Computed values

We ran r2SCAN+rVV10 on cubic Co₂MnGe(110) grown on cubic ScRh₃(110) and found that its work of separation is 4.08 J/m², its shortest distance across is 2.47 Å and its contact potential is 0.24 eV.

When cubic LuRh₂(111) grown on TiO₂(101) [P4₂/mnm] is calculated with r2SCAN+rVV10 (remark: this method failed a lab check: work of separation), the work of separation is 3.70 J/m².

When monoclinic ZrTe₃(001) grown on rhombohedral B(11-20) is calculated with r2SCAN+rVV10 (remark: this method failed a lab check: work of separation), the work of separation is 1.26 J/m².

When P3121 AlPO4(0001) on R3m MoS2(0001) is calculated with r2SCAN+rVV10, the work of separation is 0.31 J/m² and the shortest distance across is 2.68 Å.

We ran r2SCAN+rVV10 on SiC(111)B [F-43m] grown on rhombohedral Ca₂Pt₃O₈(0001) and found that its work of separation is 1.91 J/m², its shortest distance across is 1.72 Å and its interface dipole is 3.38 eV.

We ran r2SCAN+rVV10 on Hf(0001)/LiYF₄(112) (scheelite structure) (remark: this method failed a lab check: a work of adhesion's change between two substrates) and found that its work of separation is 0.91 J/m², its work of adhesion (at most twice the metal's surface energy) is 0.91 J/m² and its contact angle is 125 degrees.

When Rh(001)/BN(0001) (layered boron nitride structure) is calculated with r2SCAN+rVV10 (remark: this method failed its lab check), the work of separation is 0.59 J/m², the work of adhesion (at most twice the metal's surface energy) is 0.59 J/m² and the contact angle is 144 degrees.

When cubic BaNbO₃(111) grown on hexagonal La(0001) is calculated with r2SCAN+rVV10, the work of separation is 2.34 J/m², the shortest distance across is 2.56 Å and the contact potential is 0.77 eV.